First-principles data

Within PBEsol+D3(BJ), ordered AlTe0.5Se0.5 (space group P-6m2) is found to have a conduction-band effective mass of 0.52 mₑ.
MnP-type MoAs (space group Pnma) (-2% biaxial strain in the (001) plane) was studied in DFT (r2SCAN), where its maximum first-shell Mo–neighbour separation r_max equals 2.689 Å and its relative change in the (001) interplanar spacing equals 1.733 %.
Ni3Cu (space group Pmmn) was studied in EAM (force field), where its incompressibility equals 149 GPa.
HAlSeO5 (space group C2/c) was studied in MACE-MPA-0 (machine-learned potential), where its G_VRH equals 44.10 GPa, its aggregate Young's modulus Y (VRH) equals 107.3 GPa, its polycrystalline Poisson's ratio ν (Hill average) equals 0.217, its longitudinal sound speed in the polycrystalline material equals 5.950 km/s, its transverse acoustic velocity v_T in polycrystalline form equals 3.579 km/s and its Debye temperature derived from elastic moduli equals 525.6 K.